Calculated properties

formula & space group & case & theory & remark & result \\
\hline
monoclinic hafnia & P2$_{1}$/c, No. 14 & substitutional zirconium on the hafnium site paired with an oxygen vacancy, charge -1, spin 1/2, on the O site with 4 Hf at a mean 2.20 Å, about C1 symmetry, nucleus: Zr with 6 O at 2.12 to 2.28 Å, part of the defect and with the most spin & PBEsol on HSE06 geometries & - & net spin on the atom (in its Voronoi cell) 0.337 electrons \\
3C-SiC & F-43m & interstitial C, net spin 1 μB at charge +1 and 2 μB at charge 0 & r²SCAN & the spin is unsure; this method missed its lab check & transition level above valence band (+1/0) 1.31 eV; transition level below conduction band (+1/0) 0.41 eV \\
gas-phase dissociative ionization e⁻ + BMe2(tBu) → BMe2 + tBu⁺ + 2 e⁻ & - & - & r²SCAN-D4//ωB97X-D3(BJ) & not checked against measurements & thermochemical threshold energy at 0 K 10.31 eV \\
Ga$_{2}$O$_{3}$(010) (β phase, bare surface) & - & top Ga atom (originally bonded to 3 O) carrying 3 Cl and 2 N2H4 (the surface has 3 H on its O atoms), 1.37 nm² cell & r²SCAN+rVV10 & a state may be metastable; the surface is metastable, as it has a lower form & Bader charge of the Ga atom 1.78 e; total Bader charge of the ligands -1.53 e; outward displacement of the Ga atom 2.10 Å; length of the Ga atom's shortest bond to the surface 1.90 Å; number of the Ga atom's remaining bonds to the surface 1 \\
HfZrO$_{4}$ (HZO) & Pc, No. 7 & substitutional gallium on the hafnium site paired with an oxygen vacancy, polar orthorhombic phase, Hf and Zr in alternate (001) planes, charge 0, spin 1/2, on the O site with 2 Hf and 1 Zr at a mean 2.11 Å, about C1 symmetry, nucleus: Ga with 5 O at 1.99 to 2.27 Å, part of the defect and with the most spin & PBEsol on HSE06 geometries & this charge is never the stable one; the isotropic part lacks core polarization & isotropic ⁶⁹Ga hyperfine coupling a 3184 MHz; axial ⁶⁹Ga hyperfine coupling b (A∥ = a + 2b) 40.5 MHz \\
AlCl-covered Al-terminated Ni$_{2}$Al$_{3}$(10-11) & - & 1.21 nm² cell & optB88-vdW//rev-vdW-DF2 & not checked against measurements; lies above a mixture of thinner and denser layers in rev-vdW-DF2 & mean adsorption energy per adsorbate (negative if bound) (4.1 per nm²) -2.01 eV \\
anatase TiO2 with 1 Bi for Ti and 1 F for O in 16 formula units & - & lowest arrangement found, stress-free & LDA & the same calculation in r2SCAN+rVV10 missed its lab check; the rutile cell can't hold a distortion that may lower it; these methods wrongly put other TiO2 phases below rutile & energy relative to the rutile phase -31.6 meV per formula unit \\
cyclo[C(CH$_{2}$CH$_{3}$)(SiI)CHCHCHCH]* → cyclo[C(CH$_{2}$CH$_{3}$)(Si)CHCHCHCH]* + I* on Co/Si-terminated CoSi$_{2}$(110) & - & - & harmonic transition-state theory on rev-vdW-DF2 & this method missed its lab check on barriers & log10 of the forward rate constant in s⁻¹ (200 °C) 8.4; log10 of the forward rate constant in s⁻¹ (300 °C) 9.3; log10 of the forward rate constant in s⁻¹ (400 °C) 9.9; log10 of the backward rate constant in s⁻¹ (300 °C, per site at unit coverages) 5.7 \\